First-principles data

Mg11V10O21 [Cm], neutral Mg vacancy
functional: r²SCAN
total magnetic moment change ΔM upon vacancy formation: 1.3 μ_B

Mg₇Be₈InS₁₆ [P2]
functional: r2SCANh
theoretical Eg: 1.36 eV

W₄Mo [I4/m]
functional: r²SCAN
B0: 311 GPa

AlTi₂Se₄ [C2/m]
functional: r2SCAN+rVV10
remark: the magnetic order is undecided
total magnetic moment per atom: 0.00 μ_B/atom

Hf₁₀Ga₃C₆ [Pm]
functional: r²SCAN
total magnetic moment per atom: 0.00 μ_B/atom

LiAg₂SbSeS₃ [Cm]
functional: r2SCAN+rVV10
total magnetic moment per atom: 0.00 μ_B/atom

PbLu4Bi7Te18 [P-3m1]
functional: r2SCAN+rVV10
total magnetic moment per atom: 0.00 μ_B/atom

Zr₃Ni₆Al₂ [P6̄m2], (101̄4)-oriented surface, ISPIN = 1
functional: r²SCAN
surface energy σ: 1.95 J/m^2

Zr2Be17 [R-3m], (10-11) surface
functional: r2SCAN+rVV10
WF: 4.47 eV

NaLiCaI4 [P2/m]
functional: r²SCAN
formation enthalpy: -1.61 eV atom⁻¹

Nd₂Rh₂Al [Fdd2], (111)-oriented surface
functional: RPBE
remark: on the Nd side of (111), next to Nd and Rh
DFT-RPBE N₂ dissociation barrier starting from the gas-phase molecule: 0.56 eV

pyroxene-type BiGaO₃
functional: HSE06
theoretical Eg: 3.08 eV

Dy₂CF₂ [R3̄m]
functional: r2SCAN+rVV10
formation enthalpy: -2.68 eV atom⁻¹

Cu3Ru4O12 [Im-3]
functional: r²SCAN
total magnetic moment per atom: 0.37 μ_B/atom

Cu3TaTe4 [P-43m]
functional: r²SCAN
mean atomic volume: 26.5 Å3/atom

ZrMo2N4 [Pbcn], neutral N vacancy
functional: r²SCAN
total magnetic moment change ΔM upon vacancy formation: 1 μ_B